formula, space group, case, method, remark, result
trimolybdenum silicide (Mo3Si), Pm-3n, "Ni replacing Si, chemical-potential range limited by precipitation of the pure elements or by vacancies forming spontaneously, without other compounds as competing phases", PBEsol on r2SCAN geometries, not checked against measurements, "Ni impurity formation energy in the Mo-rich limit, referenced to bulk Ni -0.22 eV; Ni impurity formation energy in the Si-rich limit, referenced to bulk Ni 1.26 eV"
iridium oxide (IrO2), P42/mnm, interstitial Ga, PBEsol on r2SCAN geometries, not checked against measurements, "dissolution energy of Ga, referenced to bulk Ga 2.45 eV"
cobalt (Co), P63/mmc, "He–vacancy complex, ferromagnetic host, He at a vacancy site surrounded by 12 Co atoms, energy includes creating the vacancy, He reference: He gas", r2SCAN on rescaled RPBE geometries, not checked against measurements; this functional tends to overestimate metals' moments, dissolution energy neglecting zero-point vibrations 4.10 eV; heat of solution with the ZPE correction calculated in RPBE 4.17 eV
an extra Ag atom in hydrogenated amorphous silicon nitride (SiN:H) with 20% H, -, "charge 0, mean over cells' lowest sites", r2SCAN, not checked against measurements; the glass is a bond-switching model; the glass settled further in some cells, E_sol (ref. bulk Ag) 2.13 eV; E_sol vs. isolated Ag atom -0.74 eV
vanadium carbide (VC), Fm-3m, "interstitial F, most stable configuration, F on the site of a displaced C atom, 6 V and 4 C neighboring F, host C left off lattice positions, F from HF with H2 evolution", PBEsol on rescaled r2SCAN geometries, "not checked against measurements; run without spin, though r2SCAN would give the crystal moments", dissolution energy neglecting zero-point vibrations 2.99 eV; dissolution energy with r2SCAN zero-point correction 2.93 eV
amorphous GeS2 with one added W atom, -, "total charge +1, E_F halfway between the band edges, sample mean over cells with the metal at each cell's lowest-energy site", HSE06 on r2SCAN geometries, not checked against measurements; a learned potential made the glass; charge or spin leaves the guest in some cells; the guest binds to a flaw of the glass in some cells; an electronic state is unsure, E_sol vs. isolated W atom -7.81 eV
amorphous Ta2O5 with one added Y atom, -, "total charge +3, E_F halfway between the band edges, sample mean over cells with the metal at each cell's lowest-energy site", DD-PBE0 on r2SCAN geometries, not checked against measurements; a learned potential made the glass, E_sol vs. isolated Y atom -11.79 eV
tantalum nitride (TaN), P-62m, "Ir replacing Ta, lowest-energy inequivalent site", optB86b-vdW on r2SCAN geometries, not checked against measurements; may not be converged with the cell's size, dissolution energy of Ir with elemental bulk Ir and Ta as reference states 3.83 eV
Ru2Al3, I4/mmm, Sn on Ru's site, r2SCAN, not checked against measurements, dissolution energy of Sn with elemental bulk Sn and Ru as reference states 2.77 eV
titanium disilicide (TiSi2), Cmcm, "interstitial C, energetically preferred site, relative to C in diamond", r2SCAN+rVV10 on rescaled r2SCAN geometries, not checked against measurements, dissolution energy neglecting zero-point vibrations 2.47 eV
an extra Mo atom in amorphous CaMgSi2O6, -, "charge +2, Fermi level at mid-gap, mean over cells' lowest sites", r2SCAN, not checked against measurements; a learned potential made the glass, E_sol (ref. bulk Mo) 2.01 eV; E_sol vs. isolated Mo atom -3.60 eV
dinickel silicide (Ni2Si), Pnma, interstitial Cu, r2SCAN, not checked against measurements, "dissolution energy of Cu, referenced to bulk Cu 3.74 eV"
tungsten mononitride (WN), Pm-3m, "In replacing W, chemical-potential range limited by precipitation of the pure elements or by vacancies forming spontaneously, without other compounds as competing phases", r2SCAN, not checked against measurements, "In impurity formation energy in the W-rich limit, referenced to bulk In 3.83 eV; In impurity formation energy in the N-rich limit, referenced to bulk In 2.87 eV"
zirconium disilicide (ZrSi2), Cmcm, "Cu replacing Si, most stable of the symmetry-inequivalent sites, chemical-potential limits from the pure elements or the onset of spontaneous vacancies, other compounds neglected", optB86b-vdW on r2SCAN geometries, not checked against measurements, "Cu impurity formation energy in the Zr-rich limit, referenced to bulk Cu -0.84 eV; Cu impurity formation energy in the Si-rich limit, referenced to bulk Cu 0.17 eV"
single Ir impurity atom in glassy SiOₓ with x = 1.5, -, "total charge +2, E_F halfway between the band edges, sample mean over cells with the metal at each cell's lowest-energy site", DD-PBE0 on r2SCAN geometries, not checked against measurements; the glass is a bond-switching model; the glass settled further in some cells, E_sol vs. isolated Ir atom -2.11 eV
N6 Ta5, P63/mcm, interstitial Na, r2SCAN, not checked against measurements; the ideal crystal is unstable in this method, "dissolution energy of Na, referenced to bulk Na 0.36 eV"
Re, P63/mmc, Ir on Re's site, optB86b-vdW on r2SCAN geometries, not checked against measurements, "dissolution energy of Ir, referenced to bulk Ir -0.78 eV"
molybdenum mononitride (MoN), Pnma, "P bound to the Mo vacancy, vacancy creation plus P insertion beside 3 N, PH3 dissociating to supply P and give off H2, removed Mo at the pure element's chemical potential", PBEsol on rescaled r2SCAN geometries, "not checked against measurements; the defect's cell may have distorted, which slightly raises its energy", dissolution energy neglecting zero-point vibrations 3.51 eV; dissolution energy with r2SCAN zero-point correction 3.34 eV
rhodium silicide (RhSi), Pnma, "Zn replacing Rh, chemical-potential range limited by precipitation of the pure elements or by vacancies forming spontaneously, without other compounds as competing phases", RPBE on r2SCAN geometries, not checked against measurements, "Zn impurity formation energy in the Rh-rich limit, referenced to bulk Zn 1.98 eV; Zn impurity formation energy in the Si-rich limit, referenced to bulk Zn 0.40 eV"
molybdenum phosphide (MoP), P-6m2, "Fe replacing P, chemical-potential range limited by precipitation of the pure elements or by vacancies forming spontaneously, without other compounds as competing phases", optB86b-vdW on r2SCAN geometries, not checked against measurements, "Fe impurity formation energy in the Mo-rich limit, referenced to bulk Fe 1.79 eV; Fe impurity formation energy in the P-rich limit, referenced to bulk Fe 3.16 eV"
titanium nitride (TiN), Fm-3m, Os replacing Ti, RPBE on r2SCAN geometries, not checked against measurements, dissolution energy of Os with elemental bulk Os and Ti as reference states 5.65 eV
WC, P-6m2, interstitial Be, RPBE on r2SCAN geometries, not checked against measurements, "dissolution energy of Be, referenced to bulk Be 0.76 eV"
tantalum carbide (TaC), Fm-3m, Rh replacing Ta, PBEsol on r2SCAN geometries, not checked against measurements, dissolution energy of Rh with elemental bulk Rh and Ta as reference states 3.85 eV
Al1 Sc1, Pm-3m, Ni replacing Al, r2SCAN, not checked against measurements, dissolution energy of Ni with elemental bulk Ni and Al as reference states 0.20 eV